DFT results

compound	space group	system	functional	remark	effective mass of electrons [m0]	expt.
Be3Cd3SeTe5	#156	-	SCAN+rVV10	-	0.16	-
Ca2Pb4Se3S3	#10	-	DFT-HSE06	-	0.23	-
CH3PbNO	#62	-	rVV10	-	0.82	-
Cd3ZnTe4	#215	-	PBEsol+D3	-	0.06	-
B5AlN4P2	R3	+0.5% biaxial strain in the (0001) plane	GFN1-xTB (tight binding)	-	0.62	-
chalcopyrite-type CuPN2	-	+1.6% biaxial strain parallel to (100)	DFT-r2SCAN	-	0.40	-
C8H8OSe2	#2	-	rVV10	doubtful: two programs disagree under rVV10	3.83	-
C	C2/m	+1% uniaxial strain along [100]	DFT-PBEsol	-	0.45	unstrained C (diamond, Fd-3m): electron mass 0.386 m_e (single crystal, conductivity, time-resolved cyclotron resonance)
CaSnTeO6	#149	-	DFT-HSE06	-	0.41	-
KClF6	#166	(11-20) in-plane biaxial strain of +1.6%, no out-of-plane cell relaxation	DFT-PBEsol	doubtful	1.94	-
CsPo	#55	+2% biaxial strain parallel to (001)	optB88-vdW	-	0.68	-
Sr3Y4O9	#146	-	DFT-PBEsol	-	0.43	-